crystal, system, functional, remark, "Ir–Ni2Si interlayer spacing (Ir bottom, Ni2Si top) [Å]", "shortest cross-interface Ir-Si distance, bottom Ir to top Ni2Si [Å]", "shortest cross-interface Ir-Ni distance, bottom Ir to top Ni2Si [Å]"
fcc Ir(111) / δ-Ni2Si(010) junction, "stack order bottom → top, 11:2 coincidence-lattice match, strained by at most 2%, twist angle 1° between consecutive crystals' close-packed rows", DFT-r2SCAN, an idealized interface, 2.11, 2.39, 2.43